SrAlH5(111) surface in Pbcm; r²SCAN; γ_surf: 0.4 J/m²